AcAuSn [F-43m] by r2SCAN => cell volume per atom 31 Å³ per atom
Co3InSe4 [C2] by r2SCAN => crystallographic density D_x 5.53 g cm⁻³, energy relative to competing phases 45 meV per atom, cohesive energy 3.70 eV per atom
rhombohedral AsF6Na by r²SCANh => computed min. direct gap 8.10 eV, crystallographic density D_x 3.25 g cm⁻³
O3Sc2 [Immm], no spin by r²SCAN+U => formation energy from the elements -3.9 eV per atom [experiment: O3Sc2 (C-type (bcc), Ia-3): formation enthalpy -1909 kJ/mol, or -3.957 eV/atom (298.15 K)]
AsCaRb [P4/nmm] by HSEsol => cell volume per atom 34 Å³ per atom
Be3As2 [I-42d] by r²SCAN+rVV10 => crystallographic density D_x 4.01 g cm⁻³, energy relative to competing phases -31 meV per atom, cohesive energy 3.73 eV per atom
C4Hf5S [P6_3/mmc] by PBE => crystallographic density D_x 11.91 g cm⁻³, energy relative to competing phases 15 meV per atom, cohesive energy 7.72 eV per atom, electronic density of states at the Fermi level N(E_F) 0.35 per eV per atom
La2Se4Sn [I-42d] by r²SCAN+rVV10 => computed bandgap 1.7 eV